Computed values

With DFT (PBEsol), we obtain for trigonal K2Ta2SeS3 in P3m1, no. 156 an electron effective mass m* of 0.73 m_e.